Simulation summary

Crystal  Symmetry  Functional  Real part of the dielectric function at 633 nm  ε″(633 nm)
HfZr2N  No. 36  DFT-r2SCAN  3.9  23
Pt2Ag5Au5  No. 12  DFT-r2SCAN  -9.3  13
Au2InSn3  No. 72  DFT-r2SCAN  -16  18
Hf4Ir3Pd  No. 6  DFT-r2SCAN  7.0  15
Ba3Fe2GaO9  No. 164  r2SCAN+U  1.4  3.5
CaYAgGe  F-43m  DFT-r2SCAN  2.8  13
ScIrSn  No. 194  DFT-r2SCAN  3.7  17
Ba4CuZn  No. 123  r2SCAN+rVV10  -4.1  8.7
Zr5Sn3O  No. 193  DFT-r2SCAN  6.4  21
Mg3Pd4Ga  I4/mmm  DFT-r2SCAN  -8.3  6.5
CaMg7  No. 187  DFT-r2SCAN  -24  7.2
TbZn2  No. 74  DFT-r2SCAN  -6.6  14
TiNiGa  P-62m  DFT-r2SCAN  4.5  31
Nb5Sn2Ge  No. 140  DFT-r2SCAN  1.1  23
BaPdPtAu3  No. 187  DFT-r2SCAN  -3.1  14
Hf4AlC2O  No. 187  DFT-r2SCAN  2.1  23
Ni8RuS8  No. 225  DFT-r2SCAN  2.2  25
NiPt2Ge3  C2/m  DFT-r2SCAN  -6.0  15
CuAg2Au8  No. 12  DFT-r2SCAN  -11  3.3
Sc3AgGa5  P-62m  DFT-r2SCAN  5.3  29
Ca2Pd3Ge2  No. 51  DFT-r2SCAN  -8.5  15
Er3Pd7P4  No. 12  DFT-r2SCAN  4.8  14
SrYbZn2O2S2  No. 156  DFT-r2SCAN  4.8  2.1
TiPdCu  No. 62  DFT-r2SCAN  9.1  20